CaAl2Si2 [P4mm] | PBEsol | formation energy: -0.14 eV atom⁻¹
Mg₃SeTe₂ [C222] | LDA (remark: doubtful: it includes the strain energy of another functional's geometry) | formation energy: -0.88 eV atom⁻¹
ScPtCdAl [F-43m] | PBEsol | formation energy: -0.56 eV atom⁻¹
PbSrHf2O6 [Pmm2] | PBEsol | formation energy: -2.97 eV atom⁻¹
CuKI₃ [P6₃/mmc] | PBE | formation energy: -0.74 eV atom⁻¹
AlYLa₂O₆ [P4/mmm] | PBEsol | formation energy: -3.19 eV atom⁻¹
Ta3Nb3Sn2 [R32] | MACE-MPA-0 (machine-learned potential) | formation energy: -0.13 eV atom⁻¹
Ti₂FeTe₃Se [Cm] | PET-OMat-S (machine-learned potential) | formation energy: -0.61 eV atom⁻¹